Simulation summary

crystal & symmetry & case & theory & remark & result \\
\hline
La$_{2}$AsSe & C2/c & - & AM05 & doubtful: it includes the strain energy of another functional's geometry & formation energy -1.84 eV/atom \\
CaSiO$_{3}$-walstromite & - & Zr-for-Ca substitution (site 2 of 3), 1/6 substitution & r²SCAN & - & theoretical widest gap near the Fermi level 5.034 eV; theoretical gap between filled and empty levels 0.191 eV \\
Co$_{3}$VSi$_{5}$ & I$\bar{4}$m2 & - & LDA & - & density of states within about 0.4 eV of the Fermi level 0.376 states/eV per atom \\
PdMnP & P$\bar{6}$2m & neutral missing Mn atom, 27-atom simulation cell & HSE & - & density of states within about 0.4 eV of the Fermi level 0.326 states/eV per atom; spin polarisation near the Fermi level 2.40 %; net spin moment of the cell 25.41 μB; largest spin moment on one atom 3.542 μB \\
Sc$_{5}$GeTe$_{4}$ (100) & I4/m & 18.2 Å slab & BEEF-vdW & - & work function 3.50 eV \\
InAl$_{4}$P$_{3}$Sb$_{2}$ & Imm2 & - & r²SCAN & - & density 3.741 g/cm³; mean distance to the nearest neighbour 2.438 Å; lattice constant a 4.122 Å; lattice constant b 20.66 Å; lattice constant c 5.830 Å; mean distance from In to its 4 nearest neighbours 2.575 Å \\
ScNbO4 & C2/m & - & r²SCAN & - & volume 13.7 Å³/atom \\
ZnY$_{2}$O$_{4}$ & C2/m & Bi-for-Y substitution (site 2 of 2), 1/8 substitution & HISS & - & theoretical widest gap near the Fermi level 4.527 eV; theoretical gap between filled and empty levels 4.527 eV \\